compound & system & functional & remark & length of the breaking C-H bond in the transition state [Å] & magnitude of the TS imaginary frequency with the slab atoms held fixed [cm^-1] & Bader charge on the adsorbate in the transition state (net) [e] & ΔZPE‡ (forward) [eV] \\
\hline
Rh(acac)(CO)$_2$(a) → Rh(CH$_3$C(O)CHC(CH$_2$)O)(CO)$_2$(a) + H(a) over Rh(111) with 11.4 nm⁻² of preadsorbed Al & 1.57 nm² cell, acac: acetylacetonate & rev-vdW-DF2 & the layer has a lower arrangement that the search missed; the surface itself rearranges; the search may have missed a lower arrangement of the layer; further bonds break past the saddle & 1.64 & 737 & -3.64 & -0.16 \\